DFT results

| Compound | Space group | System | Theory | Calculated widest DOS gap near the Fermi level EF [eV] | Total spin magnetic moment of the cell [μB] | Highest spin magnetic moment among all atomic sites [μB] |
|---|---|---|---|---|---|---|
| ScMoO4F | C2/m | neutral F self-interstitial (F_i), calculated in a cell of 28 atoms | r2SCANh | 3.174 | 1 | 0.237 |